Simulation summary

| formula | space group | system | theory | lowest zone-center optical phonon frequency (negative if imaginary) [cm^-1] |
|---|---|---|---|---|
| ordered Sc0.75Ga0.25N | Cmmm | - | PET-MAD-S 1.6+D3(BJ) (machine-learned potential) | 84.45 |
| ordered In0.4Ga0.2Al0.4P | Cm | - | GFN1-xTB (tight binding) | 56.26 |
| BaSrNb2O6 | P4/mmm | - | MACE-MPA-0 (machine-learned potential) | 46.93 |
| Pb2ScNbO6 | Pmm2 | - | MACE-MPA-0 (machine-learned potential) | -87.92 |
| cubic NbO3Sr | - | uniaxial strain ∥ [110]: -1.5%, transverse dimensions constant | LDA | 105.2 |
| indium monotelluride | P-6m2 | - | PBE+D3(BJ) | 19.92 |
| CdPd2Pt | C2/m | - | PBEsol | 91.89 |
| BiCsO6Zr2 | P4/mmm | - | SevenNet-l3i5 (machine-learned potential) | -166.3 |
| PbF2 | Fm-3m | - | PET-OMAD-S (machine-learned potential) | 105.0 |
| B2 CoFe | Pm-3m | +2% biaxial strain in the (001) plane | MEAM (force field) | 275.4 |
| AlNaSi | P4/nmm | - | PET-OMat-S (machine-learned potential) | 115.1 |
| c-Zr3N4 | I-43d | - | MACE-MPA-0 (machine-learned potential) | 116.3 |
| RhCuAl | P3m1 | - | PET-OMat-S (machine-learned potential) | 93.08 |
| wurtzite cadmium selenide | P6_3mc | uniaxial strain ∥ [0001]: +1.5% | MACE-MPA-0 (machine-learned potential) | 35.57 |
| D022-TiGa3 | I4/mmm | - | PET-MAD-S 1.6 (machine-learned potential) | 87.91 |
| ordered Sn0.25Ge0.25Si0.5O2 | Cmm2 | - | rigid-ion Morse (force field) | -47.65 |